With transition-state theory on optB88-vdW//r2SCAN+rVV10, we obtain for the reaction O-H* + Ru(tmm)(CO)3 → O-Ru(CO)3(tmm·H)* (Ru(tmm)(CO)3 = tricarbonyl(trimethylenemethane)ruthenium) at a full inhibitor layer of trimethoxy(phenyl)silane (bound by SiPh(OMe)3 + H* → SiC8H11O2* + CH4O; 2.1 per nm²) on amorphous SiO2 with 4.1 OH per nm² (1.45 nm² cell, gas at 10 Pa) (remark: not checked against measurements; one patch of a glass that a learned potential made; the slab has a lower form; with estimated vibrations) an activation energy for reaction out of the adsorbed state from the Arrhenius equation at 250 °C of 1.59 eV, a log10 of the first-order rate constant for reaction of the adsorbed species, in s⁻¹, at 250 °C of -3.4, a log10(k_−1/s⁻¹) for the reverse step at 250 °C of 4.1 and a log10(forward TOF / s⁻¹) at 250 °C, without the back reaction of -9.8.